Simulation summary

| Crystal | System | Theory | Remark | Result |
|---|---|---|---|---|
| entrance-channel complex of the protolysis MoF5(g) + (CH3)3CNH2(g) → Mo((CH3)3CNH)F4(g) + HF(g) | doublet | ωB97X-D3(BJ) | - | ΔS(298 K, 1 bar) relative to separated reactants -188.5 J/(mol K); total Hirshfeld charge of the reactant 1 fragment -0.27 e; summed atomic spin populations Σρ_spin of the reactant 1 fragment 0.98 |
| reactant complex of the gas-phase oxygen transfer Mo(EtCp)2 + N2O → MoO(EtCp)2 + N2 | triplet | ωB97X-D3(BJ) | - | ΔS(298 K, 1 bar) relative to separated reactants -128.3 J/(mol K); total Hirshfeld charge of the reactant 1 fragment -0.02 e; summed atomic spin populations Σρ_spin of the reactant 1 fragment 1.99 |
| reactant-side complex (gas-phase protolysis, InF2I + HI → InFI2 + HF) | singlet | ωB97X-D3(BJ) | - | ΔS(298 K, 1 bar) relative to separated reactants -116.5 J/(mol K); total Hirshfeld charge of the reactant 1 fragment -0.30 e |
| the reactant complex of the gas-phase oxidative addition Ir(Me-amd)(CO) + CH3OH → IrH(Me-amd)(CH3O)(CO) | singlet; Me-amd: N,N'-dimethylacetamidinate | ωB97X-D3(BJ) | - | ΔS(298 K, 1 bar) relative to separated reactants -168.5 J/(mol K); total Hirshfeld charge of the reactant 1 fragment -0.24 e |
| the reactant complex of the gas-phase protolysis Al(CH3O)2Cl + CH3OH → Al(CH3O)3 + HCl | singlet | ωB97X-D3(BJ) | - | ΔS(298 K, 1 bar) relative to separated reactants -151.3 J/(mol K); total Hirshfeld charge of the reactant 1 fragment -0.33 e |
| reactant-side complex (gas-phase ligand exchange, MoH(O)2Br + BH3 → MoH2(O)2 + BH2Br) | singlet | ωB97X-D3(BJ) | - | ΔS(298 K, 1 bar) relative to separated reactants -151.5 J/(mol K); Mo–B distance for the extra bond between the two reactants 2.40 Å; MBO of the extra Mo–B bond between the two reactants 0.25; O–B distance for the extra bond between the two reactants 1.43 Å; MBO of the extra O–B bond between the two reactants 0.96; total Hirshfeld charge of the reactant 1 fragment 0.06 e |
| product complex for the gas-phase abstraction reaction NbCl5 + GeH3 → NbCl4 + GeH3Cl | doublet | ωB97X-D3(BJ) | - | ΔS(298 K, 1 bar) relative to separated reactants -126.8 J/(mol K); total Hirshfeld charge of the reactant 1 fragment -0.25 e; summed atomic spin populations Σρ_spin of the reactant 1 fragment 0.99 |
| reactant complex of the gas-phase abstraction Ti(CH3CH(CH3)O)4 + CH3 → Ti(CH3CH(CH2)O)(CH3CH(CH3)O)3 + CH4 | doublet | ωB97X-D3(BJ) | - | ΔS(298 K, 1 bar) relative to separated reactants -113.8 J/(mol K); total Hirshfeld charge of the reactant 1 fragment -0.02 e; summed atomic spin populations Σρ_spin of the reactant 1 fragment 0.05 |
| an intermediate of the gas-phase ligand exchange CoCl2 + AlI3 → CoClI + AlClI2 | quartet, with both the old and the new bonds | ωB97X-D3(BJ) | - | ΔS(298 K, 1 bar) relative to separated reactants -155.0 J/(mol K); Co–I distance for the extra bond between the two reactants 2.69 Å; MBO of the extra Co–I bond between the two reactants 0.55; total Hirshfeld charge of the reactant 1 fragment -0.14 e; summed atomic spin populations Σρ_spin of the reactant 1 fragment 2.84 |
| reactant complex of the gas-phase oxidative addition Rh(EtCp) + CH3CH2I → Rh(C2H5)(EtCp)I | triplet | ωB97X-D3(BJ) | - | ΔS(298 K, 1 bar) relative to separated reactants -175.9 J/(mol K); total Hirshfeld charge of the reactant 1 fragment -0.16 e; summed atomic spin populations Σρ_spin of the reactant 1 fragment 1.88 |
| RhCl3···GeH3 pre-reaction complex for gas-phase abstraction leading to RhCl2 + GeH3Cl | doublet | ωB97X-D3(BJ) | a ground state's spin is unsure | ΔS(298 K, 1 bar) relative to separated reactants -150.7 J/(mol K) |
| complex of GaF2I with SiH2FI formed when GaF3 and SiH2I2 exchange ligands in the gas phase | singlet | ωB97X-D3(BJ) | - | ΔS(298 K, 1 bar) relative to separated reactants -147.0 J/(mol K); Ga–I distance for the extra bond between the two reactants 2.65 Å; MBO of the extra Ga–I bond between the two reactants 0.52; F–Si distance for the extra bond between the two reactants 2.25 Å; MBO of the extra F–Si bond between the two reactants 0.25; total Hirshfeld charge of the reactant 1 fragment -0.30 e |
| complex of WH4Br with AlH2Br formed when WH3Br2 and AlH3 exchange ligands in the gas phase | doublet | ωB97X-D3(BJ) | - | ΔS(298 K, 1 bar) relative to separated reactants -144.7 J/(mol K); W–Al distance for the extra bond between the two reactants 2.64 Å; MBO of the extra W–Al bond between the two reactants 0.55; W–H distance for the extra bond between the two reactants 1.76 Å; MBO of the extra W–H bond between the two reactants 0.63; H–Al distance for the extra bond between the two reactants 1.74 Å |
| reactant-side complex (gas-phase ligand exchange, RhCl3 + BBr3 → RhBrCl2 + BBr2Cl) | singlet | ωB97X-D3(BJ) | a ground state's spin is unsure | ΔS(298 K, 1 bar) relative to separated reactants -170.6 J/(mol K) |
| reactant complex of the gas-phase protolysis Rh(acac)(cod) + H2O2 → Rh(OOH)(cod) + Hacac | singlet; Hacac: acetylacetone (enol), acac: acetylacetonate, cod: 1,5-cyclooctadiene | ωB97X-D3(BJ) | - | ΔS(298 K, 1 bar) relative to separated reactants -146.5 J/(mol K); total Hirshfeld charge of the reactant 1 fragment 0.09 e |
| complex of NiHCl with Al(CH3)2Cl formed when NiCl2 and AlH(CH3)2 exchange ligands in the gas phase | triplet | ωB97X-D3(BJ) | - | ΔS(298 K, 1 bar) relative to separated reactants -151.2 J/(mol K); Cl–Al distance for the extra bond between the two reactants 2.30 Å; MBO of the extra Cl–Al bond between the two reactants 0.60; total Hirshfeld charge of the reactant 1 fragment 0.06 e; summed atomic spin populations Σρ_spin of the reactant 1 fragment 1.85 |
| the reactant complex of the gas-phase protolysis Ir(OH)3F3 + H2O → Ir(OH)4F2 + HF | quartet | ωB97X-D3(BJ) | - | ΔS(298 K, 1 bar) relative to separated reactants -126.5 J/(mol K); H–O distance for the extra bond between the two reactants 1.62 Å; MBO of the extra H–O bond between the two reactants 0.17; total Hirshfeld charge of the reactant 1 fragment -0.11 e; summed atomic spin populations Σρ_spin of the reactant 1 fragment 3.00 |
| the product complex of the gas-phase protolysis ReF6 + (CH3)2NNH2 → Re(CH3N(CH3)NH)F5 + HF | doublet | ωB97X-D3(BJ) | - | ΔS(298 K, 1 bar) relative to separated reactants -168.1 J/(mol K); total Hirshfeld charge of the reactant 1 fragment -0.47 e; summed atomic spin populations Σρ_spin of the reactant 1 fragment 0.99 |
| the reactant complex of the gas-phase abstraction Ti(CH3)Cl3 + Cl → Ti(CH2)Cl3 + HCl | doublet | ωB97X-D3(BJ) | - | ΔS(298 K, 1 bar) relative to separated reactants -106.0 J/(mol K); Ti–Cl distance for the extra bond between the two reactants 2.37 Å; MBO of the extra Ti–Cl bond between the two reactants 0.64; length of the additional Cl–Cl bond between the two reactants 2.52 Å; Mayer bond order of the additional Cl–Cl bond between the two reactants 0.47; total Hirshfeld charge of the reactant 1 fragment 0.02 e |
| ligand-exchange intermediate for WH(O)F3(g) + BH3(g) → WH2(O)F2(g) + BH2F(g) | singlet, with both the old and the new bonds | ωB97X-D3(BJ) (ωB97X-V for some structures) | - | ΔS(298 K, 1 bar) relative to separated reactants -147.6 J/(mol K) |
| complex of Ta(CH3O)4(CH3) with Al(CH3O)(CH3)2 formed when Ta(CH3O)5 and Al(CH3)3 exchange ligands in the gas phase | singlet | ωB97X-D3(BJ) | - | ΔS(298 K, 1 bar) relative to separated reactants -207.7 J/(mol K); O–Al distance for the extra bond between the two reactants 1.83 Å; MBO of the extra O–Al bond between the two reactants 0.64; total Hirshfeld charge of the reactant 1 fragment 0.16 e |
| entrance-channel complex of the protolysis Ti(CH3)Cl3(g) + HN(CH3)2(g) → Ti(N(CH3)2)(CH3)Cl2(g) + HCl(g) | singlet | ωB97X-D3(BJ) | - | ΔS(298 K, 1 bar) relative to separated reactants -168.3 J/(mol K); total Hirshfeld charge of the reactant 1 fragment -0.27 e |
| the reactant complex of the gas-phase ligand exchange WH(O)2Cl + BH3 → WH2(O)2 + BH2Cl | singlet | ωB97X-D3(BJ) | - | ΔS(298 K, 1 bar) relative to separated reactants -154.9 J/(mol K); W–B distance for the extra bond between the two reactants 2.21 Å; MBO of the extra W–B bond between the two reactants 0.53; W–H distance for the extra bond between the two reactants 2.14 Å; MBO of the extra W–H bond between the two reactants 0.18; H–B distance for the extra bond between the two reactants 1.29 Å |
| ligand-exchange intermediate for WBr5(g) + AlH(CH3)2(g) → WHBr4(g) + Al(CH3)2Br(g) | doublet, with both the old and the new bonds, off the path | ωB97X-D3(BJ) (ωB97X-V for some structures) | - | ΔS(298 K, 1 bar) relative to separated reactants -178.5 J/(mol K) |
| reactant complex of the gas-phase abstraction Co(tmeda)Cl2 + Cl → Co(CH3N(CH3)CH2CHN(CH3)CH3)Cl2 + HCl | triplet; tmeda: tetramethylethylenediamine | ωB97X-D3(BJ) | - | ΔS(298 K, 1 bar) relative to separated reactants -151.3 J/(mol K); Co–Cl distance for the extra bond between the two reactants 2.22 Å; MBO of the extra Co–Cl bond between the two reactants 0.88; total Hirshfeld charge of the reactant 1 fragment 0.27 e; summed atomic spin populations Σρ_spin of the reactant 1 fragment 1.90 |
| the product complex of the gas-phase ligand exchange Cu(iPr-amd) + SiCl4 → CuCl + SiCl3N(C(CH3)(NCH(CH3)2))(CH(CH3)2) | singlet; iPr-amd: N,N'-diisopropylacetamidinate | ωB97X-D3(BJ) | - | ΔS(298 K, 1 bar) relative to separated reactants -175.1 J/(mol K); total Hirshfeld charge of the reactant 1 fragment 0.36 e |
| product complex of the gas-phase ligand exchange Hf(N(CH3)2)4 + AlH(CH3)2 → HfH(N(CH3)2)3 + Al(N(CH3)2)(CH3)2 | singlet | ωB97X-D3(BJ) | - | ΔS(298 K, 1 bar) relative to separated reactants -234.2 J/(mol K); N–Al distance for the extra bond between the two reactants 1.95 Å; MBO of the extra N–Al bond between the two reactants 0.54; total Hirshfeld charge of the reactant 1 fragment 0.20 e |
| intermediate of the gas-phase ligand exchange Nb((CH3)3CN)(N(CH3)2)3 + Al(CH3)2Cl → Nb((CH3)3CN)(N(CH3)2)2Cl + Al(N(CH3)2)(CH3)2 | singlet, with both the old and the new bonds | ωB97X-D3(BJ) | - | ΔS(298 K, 1 bar) relative to separated reactants -212.1 J/(mol K); total Hirshfeld charge of the reactant 1 fragment 0.19 e |
| complex of WOF3I with AlFI2 formed when WOF4 and AlI3 exchange ligands in the gas phase | singlet | ωB97X-D3(BJ) (ωB97X-V for some structures) | - | ΔS(298 K, 1 bar) relative to separated reactants -173.8 J/(mol K) |